DFT results

Task: estimate the GGA-PBEsol result for N1 Nb1 (P6$_{3}$mc, #186).
Answer: density of states within about 0.2 eV of the Fermi level 0.296 states/eV per atom and mean Fermi velocity 3.337 10⁵ m/s

Q: What does r²SCAN give for Sn3SiGe4 (P-43m) (+1.6% biaxial strain in the (001) plane)?
A: The density of states within about 0.2 eV of the Fermi level is 0.018 states/eV per atom.

Q: What does GGA-PBEsol give for Ca2FeCoO6 (Fm-3m) (on the lattice of Sr2FeCoO6)?
A: The density of states within about 0.2 eV of the Fermi level is 0.435 states/eV per atom, the spin polarisation near the Fermi level is -63.44 % and the largest spin moment on one atom is 2.707 μB.

Task: estimate the GGA-PBE result for N1 Ti1 (uniaxially strained by +0.5% along [001]).
Answer: density of states within about 0.2 eV of the Fermi level 0.398 states/eV per atom and mean Fermi velocity 7.365 10⁵ m/s

Task: estimate the rev-vdW-DF2 result for N1 Zr1 (P6$_{3}$/mmc, #194) (uniaxial strain ∥ [0001]: +1%, transverse dimensions constant).
Answer: density of states within about 0.2 eV of the Fermi level 0.282 states/eV per atom, energy relative to the unstrained cell 2.051 meV/atom and uniaxial stress, positive in tension 5.086 GPa

Task: estimate the GGA-PBE result for Li1 Nb1 Se3 (R-3c, #167) (remark: doubtful).
Answer: density of states within about 0.2 eV of the Fermi level 0.172 states/eV per atom

Task: estimate the GGA-PBE result for hcp Mg (P6$_{3}$/mmc, #194) (-3.6% biaxial (11-20) strain at constant perpendicular cell length) (remark: doubtful).
Answer: density of states within about 0.2 eV of the Fermi level 0.357 states/eV per atom

Task: estimate the GGA-PBEsol result for Mo2 Nb1 (I4/mmm, #139).
Answer: density of states within about 0.2 eV of the Fermi level 0.483 states/eV per atom and mean Fermi velocity 7.555 10⁵ m/s

Task: estimate the GGA-PBE result for IrCo3 (P-6m2) (-1% biaxial strain in the (0001) plane).
Answer: density of states within about 0.2 eV of the Fermi level 1.192 states/eV per atom, mean Fermi velocity 2.714 10⁵ m/s, spin polarisation near the Fermi level -4.54 % and largest spin moment on one atom 1.722 μB

Q: What does GGA-PBEsol give for C1 Cr4 N3 (Pm-3m, #221) (under 7.5 GPa)?
A: The density of states within about 0.2 eV of the Fermi level is 0.795 states/eV per atom, the spin polarisation near the Fermi level is 27.57 %, the shear modulus (Hill average) is 141.1 GPa, the Young's modulus (Hill average) is 370.9 GPa, the elastic constant C11 is 656.8 GPa and the elastic constant C12 is 170.5 GPa.

Q: What does WC give for fluorite-type CoSi$_{2}$ (+2.4% (001) biaxial strain)?
A: The density of states within about 0.2 eV of the Fermi level is 0.362 states/eV per atom and the mean Fermi velocity is 7.081 10⁵ m/s.

Q: What does WC give for B2 Fe1 Ni1 (Pmn2$_{1}$, #31) (remark: doubtful)?
A: The density of states within about 0.2 eV of the Fermi level is 0.361 states/eV per atom.

Task: estimate the GGA-PBEsol result for ordered Hf$_{0.25}$Ti$_{0.75}$Si$_{0.5}$Ge$_{0.5}$ (Pm, #6) (-2.25% (001) biaxial strain).
Answer: density of states within about 0.2 eV of the Fermi level 0.325 states/eV per atom, energy relative to the unstrained cell 13.49 meV/atom and mean in-plane stress, positive in tension -6.116 GPa

Q: What does LDA give for Hf2Rh (I4/mcm) (+2% biaxial strain in the (100) plane)?
A: The density of states within about 0.2 eV of the Fermi level is 1.032 states/eV per atom.

Q: What does GGA-PBE give for Ag1 Nb1 Si2 (P4/nmm, #129) (at the lattice parameters of ZrAgSi$_{2}$)?
A: The density of states within about 0.2 eV of the Fermi level is 0.267 states/eV per atom.

Task: estimate the r²SCAN result for ordered Ta$_{0.5}$Nb$_{0.5}$N (P-6m2, #187) (-3.6% biaxial (0001) strain at constant perpendicular cell length).
Answer: density of states within about 0.2 eV of the Fermi level 0.048 states/eV per atom